Formula; Case; Theory; Remark; O 1s binding energy shift without final-state effects, relative to the O average in the defect-free film [eV]; O 1s binding energy shift in the initial-state approximation, relative to the same atom without the defect [eV]
amorphous In-Ga-Zn-O (In:Ga:Zn = 1:3:6); "O atom (bonded to 1 In, 1 Ga and 1 Zn; 3.22 Å from the defect) at an O vacancy (charge 0; the missing O was bonded to 1 Ga and 2 Zn; nearest metals Zn at 1.3 Å, Ga at 1.6 Å, Ga at 2.8 Å, Zn at 2.9 Å and Zn at 3.4 Å)"; r²SCAN; "not checked against measurements; a learned potential made the glass; with the core hole its sign may differ"; 0.04; -0.21
amorphous In-Ga-Zn oxide (In:Ga:Zn = 3:2:1); "O atom (bonded to 2 In, 1 Ga and 1 Zn; 3.98 Å from the defect) at interstitial H (charge +1; as a hydroxyl; nearest metals Ga at 2.4 Å, In at 2.6 Å, Ga at 2.7 Å, Ga at 3.1 Å and Ga at 3.2 Å)"; r²SCAN; "not checked against measurements; a learned potential made the glass; includes a lasting rearrangement of the glass; without the cell's charged background, about 0.2 eV higher per unit of positive charge; with the core hole its sign may differ"; -0.22; 0.17
amorphous Ga-Zn oxide (Ga:Zn = 5:1); "O atom (bonded to 2 Ga and 1 Zn; 2.77 Å from the defect) at an O vacancy holding two H (charge 0; as two H on metals; the missing O was bonded to 3 Ga; nearest metals Ga at 1.9 Å, Ga at 2.1 Å, Ga at 2.6 Å, Ga at 3.0 Å and Ga at 3.4 Å)"; r²SCAN; "not checked against measurements; a learned potential made the glass; with the core hole its sign may differ"; -0.39; 0.14
amorphous Ga-Zn oxide (Ga:Zn = 1:1); "O atom (bonded to 1 Ga and 3 Zn; 2.65 Å from the defect) at an O vacancy holding one H (charge -1; as H on metal; the missing O was bonded to 2 Ga and 1 Zn; nearest metals Ga at 1.4 Å, Ga at 2.0 Å, Zn at 2.0 Å, Ga at 3.3 Å and Ga at 3.5 Å)"; r²SCAN; "not checked against measurements; a learned potential made the glass; metals trap two of the electrons; includes a lasting rearrangement of the glass; without the cell's charged background, about 0.2 eV higher per unit of positive charge; with the core hole its sign may differ"; 0.53; -0.04
amorphous In-Ga-Zn-O (In:Ga:Zn = 3:1:1); "O atom (bonded to 1 In, 1 Ga and 1 Zn; 3.59 Å from the defect) at an O vacancy with one H 2.7 Å away (charge -1; as H on metal; the missing O was bonded to 4 In; the metals nearest to the vacant site are In at 1.9 Å, In at 2.3 Å, In at 2.6 Å, In at 2.7 Å and In at 2.8 Å)"; r²SCAN; "not checked against measurements; a learned potential made the glass; it may ionize in a larger cell; metals trap two of the electrons, and in HSE06 such forms are almost never as stable as charge +1; without the cell's charged background, about 0.2 eV higher per unit of positive charge; with the core hole its sign may differ"; -0.21; -0.38
a-InZnO (In:Zn = 1:1); "O atom (neighbours Zn at 1.98 Å (which has 5 O), In at 2.07 Å (5 O), In at 2.20 Å (6 O); 2.72 Å from the defect) at interstitial H (charge -1; as H on metal; nearest metals Zn at 1.7 Å, Zn at 1.7 Å, Zn at 2.1 Å, In at 3.4 Å and Zn at 3.5 Å)"; r²SCAN; "not checked against measurements; a learned potential made the glass; usually not the lowest form at this charge; includes a lasting rearrangement of the glass; without the cell's charged background, about 0.2 eV higher per unit of positive charge; with the core hole its sign may differ"; -0.88; -1.15
a-InGaO (In:Ga = 1:2); "O atom (bonded to 1 In and 2 Ga; 3.95 Å from the defect) at interstitial H (charge -1; as a hydroxyl; nearest metals In at 2.5 Å, In at 2.5 Å, In at 2.5 Å, Ga at 2.9 Å and Ga at 3.1 Å)"; r²SCAN; "not checked against measurements; a learned potential made the glass; metals trap two of the electrons, and in HSE06 such forms are almost never as stable as charge +1; includes a lasting rearrangement of the glass; without the cell's charged background, about 0.2 eV higher per unit of positive charge; with the core hole its sign may differ"; 0.09; 0.16
a-GaZnO (Ga:Zn = 2:1); "O atom (bonded to 2 Ga and 1 Zn; 3.38 Å from the defect) at interstitial H (charge -1; as a hydroxyl; nearest metals Zn at 2.3 Å, Ga at 2.4 Å, Ga at 2.5 Å, Ga at 2.7 Å and Ga at 2.8 Å)"; r²SCAN; "not checked against measurements; a learned potential made the glass; metals trap two of the electrons; includes a lasting rearrangement of the glass; without the cell's charged background, about 0.2 eV higher per unit of positive charge; with the core hole its sign may differ"; 0.18; 0.28
a-InGaO (In:Ga = 1:5); "O atom (bonded to 3 Ga; 3.16 Å from the defect) at an O vacancy holding one H (charge +1; as H on metal; the missing O was bonded to 3 Ga; nearest metals Ga at 2.0 Å, Ga at 2.1 Å, Ga at 2.2 Å, In at 3.5 Å and In at 3.7 Å)"; r²SCAN; "not checked against measurements; a learned potential made the glass; without the cell's charged background, about 0.2 eV higher per unit of positive charge; with the core hole its sign may differ"; 0.27; 0.22
amorphous In-Ga-Zn-O (In:Ga:Zn = 2:3:1); "O atom (bonded to 2 Ga and 1 Zn; 1.70 Å from the defect) at interstitial H (charge +1; as a hydroxyl; nearest metals Ga at 2.6 Å, Ga at 2.6 Å, In at 2.7 Å, Zn at 2.8 Å and Ga at 2.8 Å)"; r²SCAN; "not checked against measurements; a learned potential made the glass; includes a lasting rearrangement of the glass; without the cell's charged background, about 0.2 eV higher per unit of positive charge; with the core hole its sign may differ"; 0.15; 0.38
amorphous In-Zn oxide (In:Zn = 1:5); "O atom (bonded to 1 In and 3 Zn; 3.87 Å from the defect) at interstitial H (charge -1; as H on metal; nearest metals Zn at 1.6 Å, Zn at 1.8 Å, Zn at 2.2 Å, Zn at 3.3 Å and Zn at 3.3 Å)"; r²SCAN; "not checked against measurements; a learned potential made the glass; usually not the lowest form at this charge; includes a lasting rearrangement of the glass; without the cell's charged background, about 0.2 eV higher per unit of positive charge; with the core hole its sign may differ"; -0.01; 0.01
amorphous Ga-Zn oxide (Ga:Zn = 1:2); "O atom (bonded to 1 Ga and 3 Zn; 3.87 Å from the defect) at an O vacancy (charge 0; the missing O was bonded to 1 Ga and 3 Zn; nearest metals Ga at 1.4 Å, Zn at 1.6 Å, Zn at 2.2 Å, Zn at 2.3 Å and Zn at 3.2 Å)"; r²SCAN; "not checked against measurements; a learned potential made the glass; with the core hole its sign may differ"; -0.09; 0.14
a-InZnO (In:Zn = 1:3); "O atom (bonded to 1 In and 2 Zn; to 2 In and 2 Zn without the defect; 3.05 Å from the defect) at an O vacancy (charge 0; the missing O was bonded to 3 In and 1 Zn; nearest metals In at 1.8 Å, In at 2.0 Å, Zn at 2.5 Å, In at 2.7 Å and In at 3.5 Å)"; r²SCAN; "not checked against measurements; a learned potential made the glass; it may ionize in a larger cell; with the core hole its sign may differ"; -0.80; -0.52
a-GaZnO (Ga:Zn = 1:5); "O atom (bonded to 2 Ga and 1 Zn; 3.03 Å from the defect) at an O vacancy holding two H (charge +2; as one H on metal and a hydroxyl; the missing O was bonded to 1 Ga and 3 Zn; nearest metals Ga at 1.8 Å, Zn at 1.9 Å, Zn at 2.5 Å, Ga at 3.2 Å and Zn at 3.2 Å)"; r²SCAN; "not checked against measurements; a learned potential made the glass; without the cell's charged background, about 0.2 eV higher per unit of positive charge; with the core hole its sign may differ"; 0.42; 0.29
amorphous In-Ga-Zn oxide (In:Ga:Zn = 2:1:3); "O atom (bonded to 4 In and 1 Zn; to 3 In and 1 Zn without the defect; 3.55 Å from the defect) at an O vacancy (charge +2; the missing O was bonded to 2 In and 2 Zn; nearest metals In at 2.3 Å, In at 2.6 Å, Zn at 2.7 Å, Zn at 3.0 Å and Zn at 3.1 Å)"; r²SCAN; "not checked against measurements; a learned potential made the glass; without the cell's charged background, about 0.2 eV higher per unit of positive charge; with the core hole its sign may differ"; 0.22; 0.28
a-InZnO (In:Zn = 5:1); "O atom (bonded to 3 In; 2.65 Å from the defect) at an O vacancy with one H 2.3 Å away (charge -1; as H on metal; the missing O was bonded to 1 In and 2 Zn; the metals nearest to the vacant site are Zn at 1.5 Å, Zn at 1.6 Å, In at 1.8 Å, In at 3.0 Å and In at 3.7 Å)"; r²SCAN; "not checked against measurements; a learned potential made the glass; it may ionize in a larger cell; metals trap two of the electrons, and in HSE06 such forms are almost never as stable as charge +1; without the cell's charged background, about 0.2 eV higher per unit of positive charge; with the core hole its sign may differ"; 0.21; 0.00